Within GAM, Ga2 N1 P1 (#123) (remark: doubtful: the cell and its end members may not have kept one structure) is found to have a mixing enthalpy with respect to Fm-3m GaN and Fm-3m GaP of 287.5 meV atom⁻¹.